Simulation summary

AgPt7 in R-3m by PBEsol → cell volume per atom 15.2 Å3/atom
LaCr12 in I4/mmm by HSE06 (remark: doubtful: it includes the strain energy of another functional's geometry) → E_form 1.34 eV/atom
HfAgZn6 in P4/mmm by WC → density of states N(E) averaged over approximately E_F ± 0.2 eV 0.304 states/eV per atom
VNbO5 in P4/nmm by r2SCAN+rVV10 (remark: doubtful) → effective mass of electrons 1.56 m0